DFT results

Task: estimate the hybrid DFT (HSE06) result for Mn_Ga in wurtzite GaN (charge +1, spin 3/2, about Cs symmetry, nucleus: Ga with 4 N at 1.93 to 2.00 Å, 3.21 Å from the atom with the most spin, mean of 2 alike) (remark: the isotropic part lacks core polarization).
Answer: gallium-69 hyperfine parameter along the principal axis of weakest coupling 24.6 MHz, intermediate-magnitude principal value of the ⁶⁹Ga hyperfine tensor 25.0 MHz and principal value of A(⁶⁹Ga) with the greatest magnitude 29.3 MHz

Task: estimate the hybrid DFT (HSE06) result for Ca on Ga's site next to N on O's site in β-Ga2O3 (C2/m) (charge +3, spin 1/2, on the O site with 3 Ga at a mean 1.91 Å and the Ga site with 6 O at a mean 2.00 Å, about C1 symmetry, nucleus: Ga with 4 O at 1.77 to 2.02 Å, 2.6 Å from the atom with the most spin) (remark: the isotropic part lacks core polarization).
Answer: gallium-69 hyperfine parameter along the principal axis of weakest coupling 53.6 MHz, intermediate-magnitude principal value of the ⁶⁹Ga hyperfine tensor 56.4 MHz and principal value of A(⁶⁹Ga) with the greatest magnitude 72.0 MHz